Computed values

compound  system  theory  remark  initial-state O 1s binding-energy shift from the perfect crystal (one atom 3.0 Å from the defect's centre, the higher in value of 2 sorts there) [eV]  initial-state O 1s binding-energy shift from the perfect crystal (one atom 3.3 Å from the defect's centre) [eV]  initial-state O 1s binding-energy shift from the perfect crystal (one atom 3.4 Å from the defect's centre) [eV]  initial-state O 1s binding-energy shift from the perfect crystal (one atom 4.0 Å from the defect's centre) [eV]  initial-state O 1s binding-energy shift from the perfect crystal (one atom 4.7 Å from the defect's centre) [eV]  initial-state O 1s binding-energy shift from the perfect crystal (one atom 5.0 Å from the defect's centre) [eV]
monoclinic hafnium(IV) oxide  carbon dopant on an oxygen site neighboring an oxygen vacancy, charge state 0, at two O sites coordinated by 3 Hf at 2.04–2.14 Å and 4 Hf at 2.14–2.25 Å, respectively  r²SCAN  such values missed their lab check  0.11  0.04  0.17  0.20  -0.31  0.40